Computed values

Q: What does HSE06 (partly with r2SCAN force constants) + T-matrix give for a Zn_C center in 4H-carborundum (4H polytype, hexagonal (h) C site, charge +1, 3 unpaired electrons) (remark: not checked against measurements; the defect's scattering is probably a little low; a charged defect's resonance can depend on the cell's size; leaves out scattering by the defect's spin or reorientation; from a small supercell, whose images affect the defect strongly)?
A: The lowest phonon scattering resonance frequency (sharp or broad) from phase-shift analysis is 4.0 THz.